Simulation summary

The Re_Mn defect in a sheet of MgMn2O8 (on 1 of 6 sublattice sites) was studied in DFT-HSE06 (remark: doubtful), where its electron affinity equals 6.4 eV.
the NiRhF6 (10-10) surface (R-3, rhombohedral) (film thickness 4.3 Å) was studied in DFT-HSE06 (remark: doubtful: this k-mesh is coarse for a metal), where its electron affinity equals 7.9 eV.
Within DFT-r2SCAN, the SrRuNiO6 (11-20) surface (P312, trigonal) (film thickness 5.0 Å) is found to have an electron affinity of 5.7 eV.
Within DFT-HSE06, the SrTeF6 (100) surface (C2/m, monoclinic) (film thickness 8.9 Å) is found to have an electron affinity of 2.1 eV.
The (001) surface of AlVO4 (C2/m) (12.1 Å film) was studied in DFT-HSE06, where its electron affinity equals 4.6 eV.
The (001) surface of Ge2Si3 (C2/c) (15.5 Å film, hydrogen-capped) was studied in mTASK, where its electron affinity equals 3.0 eV.
Within DFT-r2SCAN, the In2NAs (110) surface (Pmc21, orthorhombic) (film thickness 10.1 Å) is found to have an electron affinity of 4.5 eV.
the Tl2SeCl2Br4 (101) surface (I4/m, tetragonal) (film thickness 11.6 Å) was studied in DFT-r2SCAN, where its electron affinity equals 4.7 eV.